Simulation summary

compound & symmetry & method & result \\
\hline
In$_{4}$(P$_{2}$S$_{6}$)$_{3}$ & P2$_{1}$/c & SCAN & E$_{form}$ -0.48 eV per atom \\
La-Ti-Al compound LaTi$_{2}$Al$_{20}$ & Fd$\bar{3}$m & vdW-DF-cx & net magnetization 0.00 μB/atom \\